Calculated properties

| formula | symmetry | system | method | remark | result |
|---|---|---|---|---|---|
| TeAsCl | P63mc | sheet, 2 layers | r2SCAN+D3(BJ) | - | hole mass (harmonic mean over directions) 0.841 m_e |
| trigonal SrBi2O6 | P-31m | - | PBEsol | - | hole mass (harmonic mean over directions) 3.651 m_e |
| orthorhombic CaO3 | Aea2 | - | r2SCAN+D4 | - | hole mass (harmonic mean over directions) 2.030 m_e |
| monoclinic SrGeV2O8 | C2/m | - | TPSS | - | hole mass (harmonic mean over directions) 1.891 m_e |
| tetragonal CdZnSiGeAs4 | I-4 | - | r2SCAN | - | hole mass (harmonic mean over directions) 0.143 m_e; shear modulus (Hill average) 38.31 GPa; Young's modulus (Hill average) 96.84 GPa; elastic constant C11 105.3 GPa; elastic constant C12 49.02 GPa; elastic constant C13 52.10 GPa |
| tetragonal Cs2ZnSnSe4 | I-42m | - | r2SCAN | - | hole mass (harmonic mean over directions) 0.690 m_e; shear modulus (Hill average) 12.18 GPa; Young's modulus (Hill average) 30.80 GPa; elastic constant C11 36.51 GPa; elastic constant C12 11.02 GPa; elastic constant C13 7.20 GPa |
| Ba2HgO2Br2 | C2/m | - | r2SCAN | doubtful | hole mass (harmonic mean over directions) 3.010 m_e |
| rhombohedral Mg2Zn3SSe4 | R3m | - | LDA | - | hole mass (harmonic mean over directions) 0.359 m_e |
| rhombohedral Cs5CuBi2 | R-3m | - | r2SCAN+rVV10 | - | hole mass (harmonic mean over directions) 0.870 m_e |
| K4InBr2Cl3 | C2/m | - | SCAN+rVV10 | - | hole mass (harmonic mean over directions) 1.092 m_e |
| orthorhombic Sr2MgBi2 | Cmc2_1 | - | PBEsol | - | hole mass (harmonic mean over directions) 0.139 m_e; shear modulus (Hill average) 16.93 GPa; Young's modulus (Hill average) 42.43 GPa; Poisson's ratio (Hill average) 0.253; longitudinal speed of sound in a polycrystal 2.942 km/s; transverse speed of sound in a polycrystal 1.692 km/s |
| monoclinic WMoS3Se | C2/m | - | SCAN+rVV10 | - | hole mass (harmonic mean over directions) 0.791 m_e |
| tetragonal NaAgGa2Se4 | I-4 | - | PBEsol | - | hole mass (harmonic mean over directions) 0.312 m_e; shear modulus (Hill average) 11.33 GPa; Young's modulus (Hill average) 31.43 GPa; highest zone-centre vibration of the computed cell 253.4 cm⁻¹; Poisson's ratio (Hill average) 0.387; longitudinal speed of sound in a polycrystal 3.591 km/s |
| TlAsS2 | P-1 | sheet, 1 layer | LDA | - | hole mass (harmonic mean over directions) 3.719 m_e |
| monoclinic Sc3InN4 | C2/c | - | r2SCAN | - | hole mass (harmonic mean over directions) 0.596 m_e |
| rhombohedral MgI2 | R-3m | 2D sheet, 1 layer | MS1 | - | hole mass (harmonic mean over directions) 0.662 m_e |
| InAl3As3Sb | R3m | - | r2SCAN | - | hole mass (harmonic mean over directions) 0.229 m_e |
| monoclinic Pb4CdTe2Se3 | Cm | - | GAM | - | hole mass (harmonic mean over directions) 0.214 m_e |
| monoclinic Cs2Na3Br5 | C2/m | - | PBEsol | doubtful | hole mass (harmonic mean over directions) 1.341 m_e |
| monoclinic GaAlSbP | Pm | - | PBEsol | - | hole mass (harmonic mean over directions) 0.137 m_e; energy of mixing from GaAlSb2 and GaAlP2 in the R3m structure 71.11 meV/atom |
| Na3Cu3P2S8 | P1 | - | PBEsol | doubtful | hole mass (harmonic mean over directions) 1.260 m_e |
| Sn2LaBi3Pb2O12 | R3 | - | r2SCAN | - | hole mass (harmonic mean over directions) 1.819 m_e |
| monoclinic ZrW2O8 | C2/m | - | rev-vdW-DF2 | doubtful | hole mass (harmonic mean over directions) 3.418 m_e |
| orthorhombic WMoSeTe3 | Pmn2_1 | - | rVV10 | - | hole mass (harmonic mean over directions) 1.572 m_e; shear modulus (Hill average) 28.29 GPa; Young's modulus (Hill average) 69.31 GPa; Poisson's ratio (Hill average) 0.225 |
| monoclinic CoCl3 | C2/m | - | HSE06 | doubtful | hole mass (harmonic mean over directions) 2.039 m_e |
| Zn2SeTe | Cm | - | r2SCAN+D4 | - | hole mass (harmonic mean over directions) 0.254 m_e |
| BaScAuSe3 | P21/m | - | r2SCAN | - | hole mass (harmonic mean over directions) 0.392 m_e |
| SiBiTe3 | P-31m | - | r2SCAN+D3(BJ) | - | hole mass (harmonic mean over directions) 0.662 m_e |
| orthorhombic MgAsP | Pna2_1 | - | GLLB-SC | doubtful | hole mass (harmonic mean over directions) 1.046 m_e |
| monoclinic Na4Al3GaP4H4 | Cm | - | PBEsol | - | hole mass (harmonic mean over directions) 0.738 m_e; energy of mixing from NaAlPH and NaGaPH in the P63mc structure 0.915 meV/atom |
| tetragonal Cu2MoSe4 | P-42m | - | optPBE-vdW | - | hole mass (harmonic mean over directions) 1.136 m_e |
| trigonal HfP2O6F2 | P-3m1 | - | LDA | doubtful | hole mass (harmonic mean over directions) 2.171 m_e |